Calculated properties

At the ωB97M-V/SMD//B3LYP-D4 with no outer waters level, the [Co(CH4N2S)(H2O)5]2+ cation in aqueous media (octahedral, quartet, ligand bound by 1 S; ligand, in any protonation state: thiourea) shows a WBI(Co–S_ligand) of 0.31, a lowest Wiberg index between cobalt and an aqua ligand of 0.14 and a Co–H₂O Wiberg bond order (highest value) of 0.16.